crystal, system, functional, remark, length of the shortest silicon–carbon bond [Å], largest bond length d(Si–C) [Å], Si–Si(surface) bond distance [Å], vertical distance above the highest heavy atom of the adsorbate-free surface [Å]
clean C54 TiSi2(001) surface, "Si atom (in C3H9Si; bonded to 3 C, and to Si of the surface) of reacted SiMe3F (split into C3H9Si (on Si and Ti) and F (on Ti)), coverage 0.64 per nm²", r2SCAN+rVV10, "the thin slab distorts; the surface is metastable, as it has a lower form; other products may be lower", 1.88, 1.90, 2.36, 2.4